DFT results

formula; space group; system; functional; result; experiment
realgar (As4S4); P21/c; -; an optimally tuned hybrid with spin-orbit coupling; computed band gap 2.61 eV; band gap = 2.4 eV (α-realgar)
tetragonal Cs2CaH4; I4/mmm; -; r2SCAN+U, at the ground state's structure; estimated energy separation from the Ce³⁺ 5d state to the conduction band minimum 1.78 eV; -
orthorhombic Ca3Ni2Ga9; Immm; (123) slab, NM calculation; r2SCAN+rVV10; E_vac − EF 3.89 eV; -
orthorhombic La2Ni9Al; Cmmm; -; r²SCAN; "transport spin polarization (negative if minority spins dominate) 21 %; minimum plasma energy ħω_p over all directions 2.84 eV; largest plasma energy ħω_p along any direction 3.12 eV; resistivity–mean free path product 16.8 10⁻¹⁶ Ω m²; resistivity times electron mean free path along the axis where the product is smallest 16.2 10⁻¹⁶ Ω m²; product of bulk resistivity and mean free path along the least favourable axis 17.9 10⁻¹⁶ Ω m²"; -
tetragonal AgZnGaSe3; I-42d; (106) slab; r2SCAN+rVV10; surface energy 0.54 J/m²; -
zircon-type scandium vanadate; I41/amd; -; r²SCAN; "crystal density 3.78 g/cm3; E_hull (compound itself excluded from the hull) -55 meV/atom; cohesive energy per atom 6.48 eV atom⁻¹"; density = 3600 kg/m³
triclinic Tl2SiSe3; P-1; -; HSE; "computed Eg (direct) 2.41 eV; computed band gap with SOC 2.12 eV"; Tl2SiSe3 (phase not stated): band gap = 2.1 eV
orthorhombic Ho2Ir2Zn; Immm; (101) slab; r²SCAN; E_vac − EF 3.14 eV; -
Pt5In; Cmmm; -; r²SCAN; heat of formation -0.28 eV atom⁻¹; -
TiPt6Ga; P4/mmm; -; BEEF-vdW; computed band gap 0.00 eV; -
orthorhombic CaCu4Ag; Cmmm; (001) slab; r²SCAN; surface energy 1.27 J/m²; -
tetragonal Sn2GeO6; P42/mnm; -; r²SCAN; net spin moment 0.00 μB/atom; -